{"compound": "pyrite platinum dinitride", "method": "DFT-LDA", "calculated maximum gap around the Fermi energy [eV]": 1.470, "calculated HOMO-LUMO energy gap ΔE_HL [eV]": 1.470}
{"compound": "Mo2SSeTe2", "system": "neutral Te vacancy (site 2 of 2) in a sheet, 36-atom cell", "method": "N12-SX", "remark": "doubtful", "valence band maximum below the vacuum level [eV]": 5.44}